Calculated properties

Task: estimate the r²SCAN+rVV10//rev-vdW-DF2 result for CHCH(C)O* → CHCHO* + C* on Rh(211) (remark: not checked against measurements; the slab's lower magnetic state isn't used).
Answer: reaction energy with each species adsorbed separately -0.99 eV

Q: What does r²SCAN ΔSCF on r²SCAN+rVV10 geometries give for a surface Hf atom (bonded to 4 O and 2 F, and to F of the adsorbate; 0.9 Å below the adsorbate-free surface's top heavy atom) beside reacted HF (split into F (on Hf) and H (on O)) on surface-fluorinated monoclinic HfO₂(001) bearing 7.6 bridging fluorine atoms per square nanometer (surface coverage 0.95 nm⁻²) (remark: its lab check passed, but had no case like this; one of several forms of this termination; the surface is metastable, as it has a lower form; its calibration, in a metal, may not carry over; other products may be lower; less sure for a transition metal in a compound)?
A: The Hf 4f7/2 core-level binding energy (CLBE, from the surface's pre-adsorption vacuum level, aligned to one measured peak) is 23.06 eV.